Relaxed structures from a DFT study of interstitial Hf at the 90° Shockley partial in Si (Fd-3m)

They can include metastable forms and reference structures, such as a clean host or a free molecule. Learned potentials proposed many of the starting structures, and made any amorphous part.

The defect in the dipole's cell (HfSi576, charge +1, net moment 1 μB), relaxed in r2SCAN:
577
Lattice="18.8602 -18.9094 0.0129 21.0645 18.9094 -0.0214 0 0 15.3992" pbc="T T T"
Si 19.641 -16.149 0.017
Si 21.829 -15.347 0.019
Si 15.073 -12.995 0.013
Si 21.738 -12.99 0.014
Si 17.294 -12.201 0.015
Si 23.923 -12.161 0.012
Si 10.551 -9.851 0.015
Si 17.262 -9.837 0.012
Si 23.899 -9.82 0.008
Si 19.488 -9.055 0.011
Si 19.517 -6.696 0.012
Si 26.129 -6.701 -0.001
Si 8.26 -5.881 0.009
Si 15.073 -5.895 0.006
Si 21.744 -5.911 0.008
Si 28.341 -5.936 0.018
Si 21.841 -3.555 0.009
Si 28.389 -3.591 0.018
Si 15.17 -3.529 0.006
Si 3.681 -2.756 0.018
Si 17.445 -2.758 0.007
Si 24.08 -2.79 -0.001
Si 17.739 -0.408 0.017
Si 1.084 0.398 0.027
Si 19.978 0.398 0.002
Hf 29.073 0.933 0.01
Si 20.256 2.748 0.01
Si 34.023 2.705 0.012
Si 7.339 2.79 0.002
Si 26.92 2.762 0.015
Si 13.742 2.893 0.018
Si 22.504 3.549 0.011
Si 15.952 3.602 0.008
Si 36.231 3.552 -0.001
Si 16.015 5.937 0.008
Si 22.611 5.907 0.007
Si 29.354 5.922 0.015
Si 18.224 6.709 0.004
Si 24.854 6.686 0.013
Si 31.629 6.656 0
Si 11.642 9.061 -0.012
Si 18.248 9.055 0.003
Si 24.889 9.052 0.004
Si 13.849 9.819 0.019
Si 20.454 9.85 -0.002
Si 27.125 9.831 0.012
Si 13.829 12.151 0.044
Si 20.423 12.205 -0.006
Si 27.104 12.208 0
Si 16.022 12.935 -0.013
Si 22.63 12.997 -0.006
Si 22.538 15.355 -0.009
Si 18.107 16.131 -0.012
Si 30.608 -2.884 0.122
Si 3.349 -0.397 0.079
Si 7.629 0.428 0.072
Si 29.337 3.546 0.086
Si 13.348 0.611 0.265
Si 31.188 -0.657 0.639
Si 11.135 0.615 1.257
Si 33.351 -0.595 1.705
Si 11.721 -3.423 1.807
Si 10.577 2.866 1.761
Si 16.326 -16.145 1.94
Si 18.526 -15.344 1.943
Si 18.423 -12.989 1.938
Si 25.023 -12.959 1.923
Si 13.913 -12.238 1.938
Si 20.629 -12.201 1.937
Si 13.901 -9.85 1.93
Si 20.594 -9.847 1.934
Si 27.186 -9.82 1.906
Si 16.14 -9.056 1.94
Si 22.801 -9.052 1.935
Si 29.404 -9.097 1.924
Si 9.434 -9.036 1.944
Si 29.398 -6.777 1.93
Si 16.171 -6.681 1.942
Si 22.824 -6.706 1.934
Si 9.437 -6.631 1.93
Si 18.418 -5.906 1.939
Si 25.037 -5.935 1.926
Si 11.689 -5.822 1.87
Si 25.114 -3.592 1.933
Si 4.835 -3.532 1.947
Si 18.52 -3.543 1.944
Si 33.754 -2.893 1.926
Si 20.772 -2.753 1.937
Si 27.321 -2.832 1.938
Si 14.059 -2.701 1.91
Si 21.023 -0.399 1.935
Si 23.284 0.405 1.915
Si 37.722 0.407 1.911
Si 4.075 2.761 1.934
Si 16.965 2.752 1.938
Si 23.602 2.753 1.934
Si 32.779 3.42 1.923
Si 19.19 3.546 1.937
Si 6.226 3.608 1.905
Si 12.711 3.728 1.922
Si 32.741 5.825 1.925
Si 19.295 5.901 1.93
Si 25.969 5.904 1.945
Si 12.733 6.035 1.93
Si 14.949 6.733 1.933
Si 21.517 6.701 1.932
Si 8.341 6.767 1.862
Si 28.267 9.044 1.939
Si 14.955 9.06 1.939
Si 21.554 9.06 1.927
Si 17.153 9.843 1.927
Si 23.778 9.851 1.928
Si 17.121 12.186 1.923
Si 23.755 12.215 1.923
Si 19.311 12.987 1.92
Si 25.979 13.011 1.925
Si 19.216 15.337 1.912
Si 21.4 16.144 1.914
Si 21.09 18.503 1.924
Si 31.593 -6.02 2.006
Si 7.059 -2.704 1.956
Si 27.522 -0.491 1.965
Si 14.529 -0.373 2.011
Si 4.479 0.415 2
Si 16.747 0.398 1.964
Si 30.47 2.655 2.019
Si 25.884 3.539 1.974
Si 28.236 6.644 1.979
Si 31.584 -3.694 2.067
Si 6.792 -0.338 2.107
Si 29.809 0.31 2.402
Si 11.235 -0.341 3.465
Si 34.295 0.357 3.692
Si 9.466 3.682 3.696
Si 26.088 -9.076 3.84
Si 12.78 -9.027 3.847
Si 12.794 -6.628 3.826
Si 10.661 -2.648 3.755
Si 24.299 -0.409 3.846
Si 36.593 -0.415 3.782
Si 1.105 0.406 3.847
Si 26.52 0.381 3.847
Si 34.003 2.717 3.834
Si 13.684 2.781 3.829
Si 36.224 3.54 3.838
Si 9.448 6.007 3.764
Si 18.238 9.035 3.848
Si 20.416 12.194 3.845
Si 27.147 12.259 3.846
Si 22.621 12.988 3.845
Si 22.523 15.344 3.838
Si 18.115 16.145 3.834
Si 19.647 -16.145 3.869
Si 21.833 -15.342 3.87
Si 15.072 -13.004 3.86
Si 21.733 -12.993 3.863
Si 17.294 -12.21 3.863
Si 23.926 -12.197 3.858
Si 10.551 -9.865 3.864
Si 23.888 -9.855 3.857
Si 17.265 -9.845 3.86
Si 19.49 -9.06 3.86
Si 26.088 -6.75 3.852
Si 19.522 -6.7 3.86
Si 28.302 -6.046 3.851
Si 15.057 -5.869 3.866
Si 21.746 -5.908 3.859
Si 8.324 -5.8 3.864
Si 28.312 -3.738 3.857
Si 21.847 -3.552 3.859
Si 34.825 -3.614 3.873
Si 15.129 -3.493 3.872
Si 8.312 -3.385 3.855
Si 3.658 -2.765 3.863
Si 24.074 -2.765 3.855
Si 17.423 -2.744 3.871
Si 3.336 -0.405 3.871
Si 17.714 -0.395 3.93
Si 13.432 0.424 3.905
Si 19.979 0.399 3.891
Si 20.263 2.75 3.863
Si 26.997 2.705 3.891
Si 7.292 2.893 3.858
Si 15.901 3.548 3.858
Si 22.511 3.549 3.861
Si 29.368 5.814 3.907
Si 15.993 5.898 3.855
Si 22.621 5.913 3.855
Si 31.615 6.641 3.855
Si 18.207 6.686 3.854
Si 24.862 6.707 3.865
Si 11.641 6.771 3.851
Si 11.638 9.09 3.856
Si 24.904 9.078 3.854
Si 13.857 9.809 3.868
Si 20.445 9.839 3.851
Si 27.147 9.868 3.857
Si 13.845 12.132 3.893
Si 16.022 12.952 3.855
Si 30.455 -2.892 3.993
Si 29.34 3.406 3.958
Si 7.701 0.603 4.124
Si 29.88 -0.664 4.577
Si 9.905 0.606 5.125
Si 27.678 -0.618 5.591
Si 10.443 2.85 5.629
Si 11.712 -3.433 5.741
Si 33.448 -0.433 5.699
Si 37.706 0.399 5.709
Si 8.355 6.745 5.715
Si 21.108 18.51 5.745
Si 16.307 -16.152 5.789
Si 18.513 -15.354 5.794
Si 18.415 -12.996 5.792
Si 25.021 -12.946 5.798
Si 13.945 -12.202 5.784
Si 20.624 -12.208 5.79
Si 20.588 -9.853 5.788
Si 13.918 -9.827 5.771
Si 27.193 -9.832 5.761
Si 22.795 -9.062 5.782
Si 29.398 -9.069 5.791
Si 9.431 -9.043 5.789
Si 16.153 -9.046 5.783
Si 16.182 -6.679 5.78
Si 22.815 -6.716 5.785
Si 29.395 -6.747 5.798
Si 9.435 -6.642 5.786
Si 31.603 -6.014 5.823
Si 18.427 -5.906 5.784
Si 25.026 -5.949 5.779
Si 11.683 -5.83 5.765
Si 25.084 -3.614 5.786
Si 4.819 -3.548 5.78
Si 18.533 -3.548 5.784
Si 27.294 -2.907 5.775
Si 20.783 -2.753 5.787
Si 33.708 -2.799 5.77
Si 7.028 -2.707 5.771
Si 14.021 -2.695 5.822
Si 21.061 -0.403 5.8
Si 4.316 0.408 5.824
Si 23.298 0.403 5.788
Si 16.951 2.747 5.788
Si 4.076 2.772 5.785
Si 23.6 2.753 5.785
Si 19.184 3.54 5.784
Si 25.875 3.531 5.791
Si 32.864 3.515 5.785
Si 6.234 3.629 5.802
Si 12.656 3.582 5.755
Si 12.701 5.927 5.761
Si 19.292 5.898 5.78
Si 25.972 5.898 5.784
Si 32.789 5.887 5.776
Si 14.916 6.684 5.778
Si 21.517 6.693 5.78
Si 28.23 6.663 5.799
Si 14.941 9.02 5.785
Si 21.553 9.053 5.775
Si 28.261 9.051 5.781
Si 17.145 9.812 5.772
Si 23.775 9.845 5.779
Si 17.125 12.154 5.765
Si 23.749 12.207 5.771
Si 19.309 12.986 5.767
Si 25.971 12.998 5.77
Si 19.224 15.344 5.76
Si 21.409 16.148 5.764
Si 31.583 -3.691 5.863
Si 6.525 -0.373 5.885
Si 16.589 0.405 5.856
Si 30.644 2.678 5.875
Si 14.266 -0.335 5.952
Si 31.272 0.376 6.114
Si 9.812 -0.373 7.311
Si 10.409 -2.681 7.598
Si 26.753 0.336 7.587
Si 34.521 0.369 7.607
Si 9.463 3.674 7.588
Si 9.44 5.996 7.642
Si 19.639 -16.149 7.722
Si 21.827 -15.348 7.722
Si 15.074 -12.994 7.715
Si 21.737 -12.991 7.716
Si 17.295 -12.2 7.718
Si 23.922 -12.163 7.714
Si 10.551 -9.86 7.715
Si 17.264 -9.836 7.714
Si 23.898 -9.821 7.71
Si 19.49 -9.052 7.713
Si 12.788 -9.049 7.698
Si 26.106 -9.042 7.686
Si 12.817 -6.664 7.676
Si 19.521 -6.692 7.715
Si 26.127 -6.703 7.703
Si 8.26 -5.882 7.709
Si 15.074 -5.895 7.708
Si 21.749 -5.902 7.712
Si 28.339 -5.94 7.722
Si 28.385 -3.596 7.732
Si 34.821 -3.64 7.667
Si 8.185 -3.508 7.699
Si 15.172 -3.529 7.708
Si 21.855 -3.544 7.715
Si 3.68 -2.755 7.72
Si 17.448 -2.756 7.711
Si 24.089 -2.754 7.71
Si 17.748 -0.408 7.722
Si 24.442 -0.41 7.658
Si 36.729 -0.412 7.662
Si 1.079 0.398 7.736
Si 19.991 0.396 7.712
Si 20.26 2.747 7.71
Si 27.021 2.696 7.677
Si 34.02 2.705 7.711
Si 7.338 2.79 7.702
Si 13.741 2.893 7.717
Si 29.329 3.44 7.727
Si 22.509 3.544 7.71
Si 15.95 3.603 7.708
Si 36.228 3.551 7.704
Si 29.363 5.835 7.71
Si 16.014 5.937 7.707
Si 22.616 5.903 7.706
Si 31.61 6.649 7.696
Si 11.643 6.738 7.682
Si 18.223 6.71 7.704
Si 24.859 6.683 7.71
Si 24.891 9.05 7.703
Si 11.641 9.06 7.689
Si 18.247 9.056 7.703
Si 13.854 9.801 7.707
Si 27.127 9.83 7.708
Si 20.453 9.851 7.699
Si 13.839 12.127 7.724
Si 20.422 12.206 7.694
Si 27.104 12.206 7.698
Si 16.025 12.934 7.679
Si 22.629 12.999 7.697
Si 22.537 15.357 7.693
Si 18.113 16.133 7.679
Si 30.603 -2.879 7.819
Si 3.346 -0.397 7.784
Si 7.628 0.428 7.773
Si 13.347 0.611 7.965
Si 31.159 -0.631 8.258
Si 11.134 0.615 8.956
Si 33.326 -0.62 9.35
Si 11.721 -3.423 9.507
Si 10.577 2.866 9.461
Si 16.316 -16.148 9.645
Si 18.519 -15.345 9.648
Si 18.421 -12.989 9.64
Si 25.023 -12.96 9.624
Si 13.899 -12.252 9.637
Si 20.63 -12.198 9.639
Si 13.896 -9.86 9.63
Si 20.599 -9.841 9.635
Si 27.185 -9.822 9.608
Si 16.136 -9.06 9.641
Si 29.401 -9.098 9.626
Si 9.431 -9.039 9.641
Si 22.807 -9.041 9.637
Si 29.398 -6.778 9.634
Si 16.171 -6.684 9.643
Si 22.838 -6.69 9.635
Si 9.436 -6.634 9.63
Si 18.419 -5.906 9.641
Si 25.054 -5.907 9.628
Si 11.688 -5.823 9.569
Si 25.151 -3.554 9.634
Si 4.834 -3.533 9.648
Si 18.526 -3.542 9.646
Si 33.763 -2.906 9.607
Si 20.78 -2.75 9.641
Si 14.058 -2.701 9.61
Si 21.067 -0.4 9.634
Si 27.61 -0.42 9.617
Si 23.348 0.39 9.6
Si 37.696 0.401 9.621
Si 23.619 2.742 9.623
Si 4.075 2.761 9.635
Si 16.964 2.754 9.637
Si 32.735 3.393 9.623
Si 19.19 3.546 9.634
Si 25.905 3.501 9.617
Si 6.226 3.607 9.606
Si 12.71 3.728 9.622
Si 32.724 5.806 9.616
Si 19.295 5.901 9.629
Si 25.984 5.874 9.623
Si 12.733 6.035 9.63
Si 28.244 6.637 9.645
Si 14.949 6.734 9.632
Si 21.518 6.699 9.628
Si 8.341 6.765 9.563
Si 28.266 9.035 9.631
Si 14.955 9.06 9.638
Si 21.554 9.059 9.626
Si 17.152 9.845 9.626
Si 23.779 9.847 9.626
Si 17.118 12.188 9.621
Si 23.755 12.213 9.623
Si 19.309 12.989 9.62
Si 25.978 13.01 9.623
Si 19.212 15.339 9.61
Si 21.396 16.145 9.615
Si 21.073 18.502 9.632
Si 31.609 -6.067 9.681
Si 31.617 -3.76 9.711
Si 27.368 -2.78 9.66
Si 7.057 -2.705 9.656
Si 14.529 -0.373 9.711
Si 4.477 0.414 9.703
Si 16.747 0.4 9.664
Si 30.392 2.657 9.699
Si 6.791 -0.339 9.809
Si 29.834 0.35 9.854
Si 11.234 -0.342 11.164
Si 34.215 0.323 11.387
Si 9.467 3.682 11.396
Si 26.091 -9.067 11.54
Si 12.777 -9.031 11.546
Si 12.793 -6.631 11.525
Si 10.66 -2.648 11.454
Si 36.545 -0.421 11.491
Si 1.098 0.405 11.549
Si 33.964 2.69 11.529
Si 13.684 2.782 11.528
Si 22.513 3.543 11.543
Si 36.195 3.526 11.541
Si 22.623 5.906 11.549
Si 9.449 6.006 11.464
Si 31.607 6.636 11.549
Si 24.869 6.686 11.545
Si 18.236 9.038 11.548
Si 24.908 9.063 11.547
Si 27.146 9.865 11.547
Si 20.413 12.195 11.545
Si 27.146 12.256 11.544
Si 22.619 12.986 11.545
Si 22.518 15.343 11.539
Si 18.109 16.145 11.534
Si 19.647 -16.145 11.569
Si 21.833 -15.341 11.571
Si 15.059 -13.016 11.558
Si 21.735 -12.99 11.563
Si 17.285 -12.216 11.563
Si 23.927 -12.192 11.559
Si 10.549 -9.869 11.561
Si 17.263 -9.85 11.56
Si 23.892 -9.849 11.557
Si 19.49 -9.06 11.56
Si 19.527 -6.7 11.56
Si 26.098 -6.738 11.552
Si 28.307 -6.023 11.555
Si 15.055 -5.871 11.565
Si 21.753 -5.901 11.56
Si 8.323 -5.801 11.562
Si 28.345 -3.711 11.571
Si 34.821 -3.616 11.567
Si 15.128 -3.493 11.571
Si 21.865 -3.546 11.56
Si 8.311 -3.387 11.554
Si 30.528 -2.959 11.619
Si 3.654 -2.766 11.563
Si 24.097 -2.752 11.56
Si 17.421 -2.744 11.569
Si 3.331 -0.406 11.572
Si 17.72 -0.395 11.625
Si 24.363 -0.403 11.555
Si 13.431 0.425 11.603
Si 19.99 0.396 11.576
Si 26.604 0.37 11.571
Si 20.265 2.747 11.556
Si 26.977 2.703 11.57
Si 7.294 2.892 11.557
Si 29.295 3.434 11.636
Si 15.901 3.552 11.558
Si 29.356 5.831 11.593
Si 15.992 5.903 11.557
Si 18.206 6.687 11.553
Si 11.641 6.77 11.551
Si 11.638 9.089 11.556
Si 13.858 9.805 11.571
Si 20.444 9.839 11.55
Si 13.845 12.126 11.594
Si 16.02 12.95 11.555
Si 7.704 0.602 11.824
Si 30.031 -0.709 11.937
Si 9.907 0.607 12.825
Si 28.013 -0.497 13.249
Si 10.445 2.85 13.328
Si 11.711 -3.433 13.439
Si 37.684 0.394 13.407
Si 8.356 6.746 13.414
Si 21.095 18.508 13.444
Si 16.301 -16.155 13.483
Si 18.509 -15.354 13.491
Si 18.416 -12.994 13.489
Si 25.023 -12.945 13.496
Si 13.929 -12.223 13.483
Si 20.626 -12.202 13.488
Si 13.908 -9.841 13.469
Si 20.595 -9.844 13.486
Si 27.194 -9.831 13.459
Si 16.146 -9.055 13.481
Si 29.399 -9.068 13.49
Si 9.43 -9.044 13.485
Si 22.805 -9.046 13.481
Si 16.178 -6.686 13.478
Si 22.838 -6.694 13.484
Si 29.395 -6.746 13.495
Si 9.434 -6.642 13.484
Si 31.603 -6.016 13.527
Si 18.423 -5.911 13.481
Si 25.054 -5.908 13.477
Si 11.682 -5.83 13.463
Si 4.819 -3.55 13.479
Si 18.53 -3.552 13.48
Si 25.161 -3.559 13.478
Si 20.78 -2.756 13.479
Si 27.375 -2.774 13.477
Si 33.714 -2.81 13.479
Si 7.028 -2.708 13.47
Si 14.019 -2.695 13.519
Si 33.407 -0.45 13.455
Si 21.055 -0.407 13.493
Si 4.319 0.408 13.521
Si 16.589 0.406 13.549
Si 23.292 0.404 13.461
Si 30.56 2.647 13.54
Si 16.953 2.748 13.486
Si 4.079 2.772 13.482
Si 23.581 2.753 13.481
Si 19.187 3.54 13.479
Si 25.849 3.527 13.462
Si 32.822 3.468 13.499
Si 6.235 3.629 13.501
Si 12.657 3.582 13.455
Si 12.702 5.927 13.462
Si 19.293 5.898 13.478
Si 25.959 5.895 13.486
Si 32.765 5.857 13.47
Si 14.915 6.69 13.483
Si 21.519 6.691 13.474
Si 28.212 6.674 13.478
Si 14.938 9.029 13.494
Si 21.553 9.051 13.473
Si 28.256 9.061 13.48
Si 17.143 9.814 13.474
Si 23.778 9.838 13.472
Si 17.121 12.156 13.468
Si 23.75 12.202 13.467
Si 19.305 12.986 13.468
Si 25.971 12.995 13.468
Si 19.215 15.344 13.462
Si 21.403 16.147 13.465
Si 31.591 -3.695 13.552
Si 6.527 -0.374 13.583
Si 14.266 -0.334 13.649
Si 31.146 0.277 13.719
Si 9.814 -0.373 15.01
Si 10.41 -2.681 15.297
Si 34.509 0.374 15.326
Si 9.464 3.675 15.288
Si 9.441 5.997 15.341
Si 12.79 -9.048 15.396
Si 26.107 -9.04 15.383
Si 12.816 -6.663 15.374
Si 34.813 -3.639 15.383
Si 8.186 -3.508 15.398
Si 24.327 -0.442 15.378
Si 36.722 -0.414 15.371
Si 26.568 0.342 15.368
Si 11.645 6.739 15.381
